Simulation summary

DFT-r2SCAN gives a (110) surface slab of LaScAgGa (thickness: approx. 13 Å) a density of states within about 0.2 eV of the Fermi energy of 0.765 states/eV per atom.

HISS+SOC gives LaAlWO6(11-20) (space group No. 149) (film thickness 7.6 Å) (remark: doubtful: it includes the strain energy of another functional's geometry) a surface energy of 1.39 J/m².